crystal  space group  case  measured  theory  remark  electron affinity [eV]
CsBr (cesium bromide)  -  (101̄0) slab, about 13 Å thick  -  HSEsol  -  0.67
trigonal RhTeBr  P3m1  nanosheet, 3 layers  -  r2SCAN+D3(BJ)  doubtful  3.97
orthorhombic ordered Ga₀.₅Al₀.₅Sb (100) surface  Pmn2₁  17.3 Å film  -  HSE06  -  3.73
SnS  Cmc21  sheet, 2 layers  SnS (Pnma): electron affinity = 3.65 eV (single crystal, 300 K, XPS and IPES)  rVV10  -  3.45
tetragonal BaAl₂Te₄ (barium aluminum telluride)  P4/nbm  (100) surface, 4.2 Å film  -  PBEsol  -  3.21
monoclinic TiVO₄ (titanium vanadium oxide)  P2₁/m  (010) surface, 11.0 Å film  -  HSE06  -  4.47
corundum-type In₂O₃ (0001) surface  R3̄c  7.3 Å film  In2O3 (Ia-3): electron affinity = 4.5 eV  r²SCAN  -  4.64
FrCuO  Cmcm  (100) surface, 15.2 Å film  -  HISS+SOC  -  1.39
KCN  Pmmn  (001) surface, 10.5 Å film  -  r²SCAN  -  1.49
Pb4CdS5  I4/m  (100) surface, 9.2 Å film  -  r²SCAN  -  3.25
monoclinic RbLiZnO₂ (rubidium lithium zinc oxide)  C2/m  (100) surface, 14.3 Å film  -  HSE06  -  0.91
CrSeBr  -  Sb substituting for Se in a sheet, 1 in 12  -  HISS  doubtful  5.40
AcAt₃  -  (0001) slab, about 12 Å thick, with Cl for the outermost At  -  HSE06  -  2.51
Cd4ZnTe5  I-4  (100) surface, 20.2 Å film  -  GAM  -  4.24
In4P3As  R3m  (11-20) surface, 4.2 Å film  -  HSE06  -  3.34
Ge3Si  I-42d  (110) surface, 11.9 Å film, hydrogen-capped  -  HISS  -  3.10
orthorhombic InCu₃O₂ (indium copper oxide)  Cmce  (010) surface, 11.0 Å film  -  PBEsol  -  4.36
rhombohedral HfAuN (hafnium gold nitride)  R3̄m  (112̄0) surface, 10.5 Å film  -  vdW-DF-C09  -  3.93
Cd4HgS4Te  Imm2  (100) surface, 6.4 Å film  -  PBEsol  -  4.27
orthorhombic ordered GeS₀.₅Se₀.₅  Pmc2₁  nanosheet, 2 layers  -  LDA  doubtful  3.81
Y2Te3  Fddd  (010) surface, 12.1 Å film  -  AM05  -  4.03
orthorhombic GaAlNAs (110) surface  Pmn2₁  12.6 Å film  -  LDA  -  5.18
orthorhombic CsAc₂F₇ (cesium actinium fluoride)  Cmmm  (100) surface, 11.6 Å film  -  PBEsol  -  1.67
rhombohedral MgMn₂F₆ (magnesium manganese fluoride)  R3̄  (0001) surface, 5.1 Å film  -  PBEsol  -  3.36